{"compound": "Fe2Ir2Mn2AlGa", "space_group": "P-4m2", "method": "DFT-PBEsol", "mixing energy relative to FeIrMnGa and FeIrMnAl in the F-43m structure [meV per atom]": -1.798}